With r2SCAN meta-GGA, we obtain for HoZrN2 in R-3m (remark: 4f moments left out) a net magnetic moment of 0.0 μB per atom.
Calculations on cubic Pt<sub>2</sub>BeZn in Fm-3m with DFT (PBE) yield a net magnetic moment of 0.0 μB per atom.
With r2SCAN meta-GGA, we obtain for kyawthuite (BiSbO<sub>4</sub>) a net magnetic moment of 0.0 μB per atom.
Calculations on monoclinic LaCuS<sub>2</sub> in P2<sub>1</sub>/c with r2SCAN meta-GGA yield a net magnetic moment of 0.0 μB per atom.
With r2SCAN meta-GGA, we obtain for orthorhombic NaSi(CN<sub>2</sub>)N in Pbca a net magnetic moment of 0.0 μB per atom.
Calculations on tetragonal CaLa<sub>4</sub>H<sub>14</sub> in I4/m with r2SCAN meta-GGA yield a net magnetic moment of 0.0 μB per atom.
With r2SCAN+D4, we obtain for tetragonal AsOCl in P4/nmm a net magnetic moment of 0.0 μB per atom.
With r2SCAN meta-GGA, we obtain for LaRh6InGe3 in P-6m2 a net magnetic moment of 0.0 μB per atom.